DFT results

PBEsol predicts that an In substitutional on Ga in Ga2Th (space group I41/amd, no. 141) (12.5% In-doped, under +1.6% (001) epitaxial strain) has a calculated energy gap between occupied and unoccupied states of 0.000 eV.
revPBE predicts that neutral interstitial F in Al2GaInN4 (space group P-42m, no. 111) (32 atoms per supercell, pure elements as reference) (remark: doubtful: it includes the strain energy of another functional's geometry) has an energy of formation of 1.1 eV.
EAM (force field) gives Co2Cu2Ni3 (space group R3m, no. 160) a GH of 70.57 GPa, a Hill-averaged Young's modulus of 183.8 GPa, an elastic tensor component C11 of 279.1 GPa, an elastic tensor component C12 of 109.4 GPa, an elastic tensor component C13 of 83.01 GPa and an elastic tensor component C33 of 286.4 GPa.
PBE predicts that a (10-10) slab of Mn2NiO3 (space group P-3m1, no. 164) (film 8.0 angstroms in thickness) (remark: doubtful) has an E_vac − EF of 4.2 eV.
TPSS predicts that AsBr3Ca2P2Si2 (space group Cm, no. 8) (remark: doubtful: it includes the strain energy of another functional's geometry) has a mixing energy relative to Ca2Si2As3Br3 and Ca2Si2P3Br3 in the Cm structure of 1.293 meV/atom.
LDA gives a (11-20) slab of GaIn2N4Sc (space group R-3m, no. 166) (film 8.0 angstroms in thickness) an E_vac − EF of 4.7 eV.
PET-OMat-S (machine-learned potential) gives a (110) slab of Al2CoIr (space group Fm-3m, no. 225) (film 6.2 angstroms in thickness) a surface formation energy of 1.9 J/m^2.
PBE gives Fe6AlInC2 (space group Fm-3m) a total magnetic moment per atom of 0.6 μ_B/atom.
r²SCAN+SOC predicts that a (110) slab of gold (Au) (film 10.1 angstroms in thickness) has a density of states N(E) averaged over approximately EF ± 0.2 eV of 0.317 states/eV per atom.
PBE gives a neutral N-site vacancy in zirconium(IV) nitride (Zr3N4) (space group I41/amd, no. 141) (28-atom cell, N-rich growth conditions) an energy of formation of 3.0 eV.
HSE06 gives a (110) slab of NaCl-type silver chloride (film 3.8 angstroms in thickness) an electron affinity (EA) of 3.8 eV. In experiments on AgCl (Fm-3m), the electron affinity is 3 eV.
PET-OMat-S (machine-learned potential) predicts that PdNiSi2 (space group P4mm) has a GH of 53.04 GPa, a Hill-averaged Young's modulus of 143.3 GPa, an elastic tensor component C11 of 176.1 GPa, an elastic tensor component C12 of 156.4 GPa, an elastic tensor component C13 of 122.9 GPa and an elastic tensor component C33 of 301.0 GPa.
LDA gives the (100) surface of MgSiO3 (space group C2/m) (20.7 Å film) an IP of 6.9 eV.
PBEsol gives a neutral O vacancy (site 1 of 6) in In2GaAlO6 (space group Cm) (30-atom cell, from the pure elements) an energy of formation of 3.7 eV.
r²SCAN+rVV10 gives substitutional Mn in tungsten (W) (1 out of 32) (remark: doubtful: it includes the strain energy of another functional's geometry) a substitution energy of 0.6 eV.
PBE+D3(BJ) gives a Ge substitutional on In (site 2 of 3) in GaIn3Se4 (space group P3m1, no. 156) (doped with 16.7% germanium) a unit cell dimension a of 3.970 Å, a lattice parameter c of 16.32 Å, an average bond length at the dopant site (4 nearest neighbors) of 2.524 Å and a change in average atomic volume of -0.652 %.
PBE gives a (010) slab of beta-iron monoboride (film 4.4 angstroms in thickness) a surface formation energy of 3.1 J/m^2.
r2SCAN gives an Au substitutional on Mg (next to 4 In and 8 Mg) in AgInMg6 (space group P4/mmm, no. 123) (1 out of 24) (remark: doubtful: it includes the strain energy of another functional's geometry) a substitution energy of -0.6 eV.
PBEsol gives ScVSi4 (space group F222) a lowest optical phonon frequency at Γ (imaginary shown as negative) of 158.1 cm⁻¹.
PBEsol gives a (110) slab of CoFeNi2 (space group Pmmm, no. 47) (film 4.0 angstroms in thickness) a total magnetic moment per atom of 1.4 μ_B/atom.
WC gives a (11-20) slab of ClCs2PTi (space group P-6m2, no. 187) (film 8.5 angstroms in thickness) an E_vac − EF of 1.9 eV.
PBE gives a (001) slab of InN5Sc4 (space group I4/m, no. 87) (film 4.5 angstroms in thickness) a surface formation energy of 1.0 J/m^2.
rSCAN gives the (100) surface of CaHgF4 (space group Cmmm) (10.9 Å film) an electron affinity (EA) of 6.0 eV.
PBE predicts that an Al substitutional on Zn in Mg3O4Zn (space group R-3m, no. 166) (doped with 25% aluminum) (remark: doubtful: this method may have relaxed the cell to another structure than the given one) has an average bond length at the dopant site (6 nearest neighbors) of 2.023 Å and a change in average atomic volume of 4.350 %.